First-principles data

We ran r²SCAN ΔSCF on r²SCAN+rVV10 geometries on a C atom (bonded to 3 H and C; one of 2 alike) of intact adsorbed AlMe2(OiPr) on adsorbate-free Al(111) (0.91 nm⁻² coverage) (remark: not checked against measurements; the hole is probably overscreened in this small cell) and found that its core-level C 1s binding-energy shift (relative to C bonded to 3 H and C in gaseous AlMe2(OiPr), after adding the adsorbate-free surface's work function) is -0.89 eV and its final-state (screening) part of the C 1s shift (relative to C bonded to 3 H and C in gaseous AlMe2(OiPr), after adding the adsorbate-free surface's work function) is -1.68 eV. We ran PBEsol on rescaled r²SCAN geometries on the Mo-Ti complex formed by replacing two Cu atoms with one Mo and one Ti in copper (Cu) [Fm-3m, no. 225] (separated by 2.49 Å, their lattice sites by 2.53 Å, 4 host atoms adjacent to both, 108-site supercell) (remark: the same calculation in r2SCAN missed its lab check on indium's pairs in Cu and Ag; the interaction reaches far, so further shells and periodic images may matter) and found that its binding energy (positive if they attract) is 0.442 eV.